DFT results

SrCeNiO4 in I4mm by SevenNet-l3i5 (machine-learned potential) -> lowest optical phonon at the zone centre (negative if imaginary) -108.8 cm⁻¹
Li5SbO in F-43m, on the lattice of Li5BiO by PBE -> mean electron effective mass 0.10 electron masses
InOF in Fddd by r2SCAN+D3(BJ)-ATM -> hole mass (harmonic mean over directions) 0.827 m_e
InGaAlSb3 in P3m1 by PBE (remark: without LO-TO splitting) -> highest zone-center phonon frequency 302 cm⁻¹